Within RPBE//r2SCAN+rVV10, the reaction AlMe3 → AlMe2* + Me* (dissociative adsorption) on uncovered Cu(110) surface (1.08 nm² surface cell) (remark: r2SCAN+rVV10 missed its lab check on barriers) is found to have an Ea (relative to the adsorbed state) of 0.08 eV, a transition state energy with respect to the isolated reactants of 0.09 eV and a reverse activation energy of 0.08 eV.